DFT results

With evGW@r2SCAN, we obtain for CdS (space group P42/mnm) (-3.6% uniaxial strain along [110]) a computed E_gap of 2.52 eV. When unstrained CdS (wurtzite, P63mc) is measured, the band gap is 2.41 eV (direct).
With r2SCAN+rVV10, we obtain for CdZnHg2SeTe3 (space group Cm) a computed E_gap of 0.28 eV.
With HSE06+D3(BJ), we obtain for WSCl4 (space group P-1) a computed E_gap of 2.78 eV.
With BEEF-vdW, we obtain for La2Ni2Sn (space group Immm) (lattice parameters set to La2Pd2Sn values) a computed E_gap of 0.00 eV.
With evGW0@r2SCAN, we obtain for Cd3ZnS3Te (space group R3m) a computed E_gap of 1.79 eV.
Calculations on CoNiAl4 (space group P4/mmm) with r²SCAN yield a computed E_gap of 0.00 eV.
Calculations on Li2SrS2 (space group P-3m1) (on the lattice of Li2SrSe2) with HSE yield a computed E_gap of 4.28 eV.
Calculations on cuprite (Cu2O) (ε_biax = +1.5% in the (111) plane) with GGA-PBEsol yield a computed E_gap of 0.52 eV. Measurements on unstrained Cu2O (Pn-3m) find a band gap of 2.1 eV (298 K).
Calculations on BaSi2 (space group P4_332) with evGW0@r2SCAN (remark: doubtful) yield a computed E_gap of 0.32 eV. Experiment gives BaSi2 (phase not stated) a band gap of 1.3 eV (indirect, approximate).
Calculations on SrRhO6I (space group P312) with r²SCAN yield a computed E_gap of 2.06 eV.
Calculations on Sn5S3Te2 (space group C2/m) (on the lattice of Pb5S3Te2) with HSE yield a computed E_gap of 0.21 eV.
Calculations on Zr2Ge (space group P4/nmm) with HSE yield a computed E_gap of 0.00 eV.
Calculations on YTiB4 (space group Pmma) (2/2 SL) with MS0 yield a computed E_gap of 0.00 eV.
Calculations on Sc2InGa2N5 (space group C2/m) with TASK yield a computed E_gap of 2.91 eV.
Calculations on MoFe2GaN (space group P4/mmm) with LDA yield a computed E_gap of 0.00 eV.
With r2SCANh, we obtain for BiSbSTeSe (space group Cm) a computed E_gap of 0.66 eV.